{"formula": "trigonal Ga2SrBaGe2", "sg": "P-3m1, no. 164", "xc": "DFT-r2SCAN", "formation enthalpy [eV atom⁻¹]": -0.64}
{"formula": "orthorhombic Sn2ZnY3", "sg": "Pnma, no. 62", "xc": "DFT-r2SCAN", "mean Y Bader volume [Å3]": 18.8, "mean Zn Bader volume [Å3]": 23.3, "mean Sn Bader volume [Å3]": 39.4}
{"formula": "triclinic NiAu2(CN)8·8H2O", "sg": "P-1, no. 2", "xc": "r²SCAN+rVV10", "calculated VBM–CBM gap [eV]": 2.83}
{"formula": "Bi6TiV2O16", "sg": "C2", "xc": "DFT-r2SCAN", "V quadrupolar coupling magnitude [MHz]": 4.51, "position of the highest-frequency peak in the vanadium NQR spectrum [MHz]": 0.887}
{"formula": "Ba2AuIn5", "sg": "Cmcm", "xc": "DFT-r2SCAN", "interband ε_2 at 0.5 eV": 65, "interband ε_2 at 0.75 eV": 52, "interband ε_2 at 1 eV": 31, "interband ε_2 at 1.25 eV": 35, "interband ε_2 at 1.5 eV": 26, "interband ε_2 at 2 eV": 21}
{"formula": "monoclinic C14H12Br2N2Pb", "sg": "C2/c, no. 15", "xc": "r²SCAN+rVV10 shifted to the HSE06 gap", "long-wavelength refractive index": 1.94, "electronic dielectric constant": 3.78, "n at 589 nm": 2.03, "Δn (long-wavelength limit)": 0.336, "birefringence at 589 nm": 0.405, "ν_d": 13}
{"formula": "Ba2MnS4", "sg": "Pnma", "xc": "r²SCAN+rVV10", "mean Ba Bader volume [Å3]": 26.2, "mean Mn Bader volume [Å3]": 10.8, "mean S Bader volume [Å3]": 29.0}
{"formula": "triclinic Ag5B2F12", "sg": "P-1, no. 2", "xc": "DFT-r2SCAN", "largest sphere-integrated spin magnetisation [μB]": 0.49}
{"formula": "tetragonal RhNiCaSi2", "sg": "I-4m2, no. 119", "xc": "DFT-r2SCAN", "formation enthalpy [eV atom⁻¹]": -0.81}
{"formula": "monoclinic N2H8MoCl6", "sg": "C2/m, no. 12", "xc": "r²SCAN+U+rVV10", "DOS effective mass m_d* of the conduction band [m_e]": 2.6, "effective conduction band density of states (300 K) [cm^-3]": 1e+20, "energy distance to the next-lowest conduction band with the same spin orientation [eV]": 1.15, "effective mass (holes) [m_e]": 12, "valence-band density-of-states effective mass [m_e]": 11, "valence-band effective DOS at 300 K [cm^-3]": 9.4e+20}
{"formula": "tetragonal iron diindium tetrasulfide (FeIn2S4)", "sg": "I-42m, no. 121", "xc": "r²SCAN+rVV10", "DOS effective mass m_d* of the conduction band [m_e]": 0.40, "effective conduction band density of states (300 K) [cm^-3]": 6.3e+18, "energy distance to the next-lowest conduction band with the same spin orientation [eV]": 0.72, "effective mass (holes) [m_e]": 6.0, "valence-band density-of-states effective mass [m_e]": 10, "valence-band effective DOS at 300 K [cm^-3]": 8.3e+20}
{"formula": "Ti2FeIr2AuAl2", "sg": "P-4m2", "xc": "DFT-r2SCAN", "incompressibility [GPa]": 195}
{"formula": "cubic Ga2Sc6CO", "sg": "Fm-3m, no. 225", "xc": "DFT-r2SCAN", "unscreened Drude ħω_p [eV]": 3.03, "first (lowest) plasmon energy [eV]": 0.64, "threshold photon energy ħω_ib for interband absorption [eV]": 0.86, "width of the transparent region above the plasmon frequency [eV]": 0.22, "solar absorptance α_s (opaque) [%]": 52, "T_vis of a 10 nm film [%]": 22}
{"formula": "C15H17AuBrN5", "sg": "P-1", "xc": "DFT-HSE06", "calculated direct band gap [eV]": 3.93, "calculated band gap with SOC [eV]": 3.79, "calculated SOC-corrected minimum direct gap [eV]": 3.84}
{"formula": "monoclinic PaSc2Na3S6", "sg": "C2/m, no. 12", "xc": "DFT-r2SCAN", "mean Na Bader volume [Å3]": 9.1, "mean Sc Bader volume [Å3]": 10.7, "mean Pa Bader volume [Å3]": 20.1, "mean S Bader volume [Å3]": 31.0}
{"formula": "BaGaSi", "sg": "P63/mmc", "xc": "DFT-r2SCAN", "dip position in the reflection spectrum [nm]": 700, "reflectivity at the dip [%]": 34}
{"formula": "monoclinic Y6AsTe2Se3", "sg": "C2/m, no. 12", "xc": "r²SCAN+rVV10", "interband ε_2 at 3 eV": 3.4, "interband ε_2 at 5 eV": 7.8}
{"formula": "triclinic VSc2FeO6", "sg": "P1, no. 1", "xc": "r²SCAN+U", "DOS effective mass m_d* of the conduction band [m_e]": 22, "effective conduction band density of states (300 K) [cm^-3]": 2.6e+21, "energy distance to the next-lowest conduction band with the same spin orientation [eV]": 0.03, "effective mass (holes) [m_e]": 13, "valence-band density-of-states effective mass [m_e]": 18, "valence-band effective DOS at 300 K [cm^-3]": 1.9e+21}
{"formula": "tetragonal RbCsGeCl4", "sg": "I4mm, no. 107", "xc": "r²SCAN+rVV10", "formation enthalpy [eV atom⁻¹]": -1.76}
{"formula": "Y2Ni3Si2", "sg": "C2/m", "xc": "DFT-r2SCAN", "interband ε_2 at 0.5 eV": 58, "interband ε_2 at 0.75 eV": 37, "interband ε_2 at 1 eV": 21, "interband ε_2 at 1.25 eV": 19, "interband ε_2 at 1.5 eV": 22, "interband ε_2 at 2 eV": 16}
{"formula": "orthorhombic RuTiSi", "sg": "Ima2, no. 46", "xc": "DFT-r2SCAN", "average Bader charge of Ti [e]": 1.46, "average Bader charge of Ru [e]": -1.03, "average Bader charge of Si [e]": -0.43}
{"formula": "Sc5Pd4Zn", "sg": "P4/mmm", "xc": "DFT-r2SCAN", "mean Sc Bader volume [Å3]": 11.1, "mean Pd Bader volume [Å3]": 25.1, "mean Zn Bader volume [Å3]": 23.4}
{"formula": "orthorhombic PtRb2TeS", "sg": "Imm2, no. 44", "xc": "r²SCAN with spin–orbit coupling", "SOC-induced valence-band spin splitting [meV]": 10, "conduction-band spin splitting Δ_c [meV]": 150}
{"formula": "hexagonal Sc5Sb3N", "sg": "P63/mcm, no. 193", "xc": "DFT-r2SCAN", "second-order elastic constant C11 [GPa]": 155, "second-order elastic constant C12 [GPa]": 62.3, "second-order elastic constant C13 [GPa]": 44.2, "second-order elastic constant C33 [GPa]": 169, "second-order elastic constant C44 [GPa]": 49.5}